Computed values

* pseudomorphic Rh/Ag(111): rev-vdW-DF2 (remark: the same calculation in r2SCAN+rVV10 missed its lab check on wetting) energy per atom to add monolayer 1 from the unstrained bulk metal (negative if it wets) 1.09 eV, energy per atom to add monolayer 2 from the unstrained bulk metal 0.14 eV, energy per atom to add monolayer 3 from the unstrained bulk metal 0.19 eV, change in surface energy from the first monolayer, against the bulk metal 2.40 J/m², binding energy per atom of the first monolayer against free atoms (positive if bound) 5.02 eV, energy per atom to bury the first monolayer under the substrate's top layer -0.44 eV
* pseudomorphic Fe on Ag(110): rev-vdW-DF2 (remark: the same calculation in r2SCAN+rVV10 missed its lab check on wetting) energy per atom to add monolayer 1 from the unstrained bulk metal (negative if it wets) 1.63 eV, change in surface energy from the first monolayer, against the bulk metal 2.18 J/m², binding energy per atom of the first monolayer against free atoms (positive if bound) 3.41 eV, energy per atom to bury the first monolayer under the substrate's top layer -0.27 eV
* pseudomorphic Os/Cu(110): PBEsol (remark: the same calculation in r2SCAN+rVV10 missed its lab check on wetting; a stack has a lower form in a 2×2 cell) energy per atom to add monolayer 1 from the unstrained bulk metal (negative if it wets) 2.07 eV, energy per atom to add monolayer 2 from the unstrained bulk metal -0.11 eV, change in surface energy from the first monolayer, against the bulk metal 3.70 J/m², binding energy per atom of the first monolayer against free atoms (positive if bound) 7.39 eV, energy per atom to bury the first monolayer under the substrate's top layer -0.87 eV
* pseudomorphic Re on Nb(100): r2SCAN+rVV10 (remark: this method missed its lab check on wetting) energy per atom to add monolayer 1 from the unstrained bulk metal (negative if it wets) 0.50 eV, energy per atom to add monolayer 2 from the unstrained bulk metal 0.33 eV, energy per atom to add monolayer 3 from the unstrained bulk metal 0.15 eV, change in surface energy from the first monolayer, against the bulk metal 0.73 J/m², binding energy per atom of the first monolayer against free atoms (positive if bound) 7.46 eV, energy per atom to bury the first monolayer under the substrate's top layer -0.90 eV